rock-salt magnesium sulfide / r²SCAN / computed E_gap: 3.46 eV
HfO2: polar orthorhombic HfO2 with 1 O and 2 Ti added, and 2 Hf removed, in charge state −2, structure b21928 / PBEsol / energy relative to the initial configuration: -0.28 eV
Rh7Zn4P6 (space group Im-3m) / r²SCAN / magnetic moment: 0.00 μB per atom
tetragonal lanthanum sulfide iodide (space group P4/nmm, #129) / r²SCAN / ε_∞ (r2SCAN): 5.96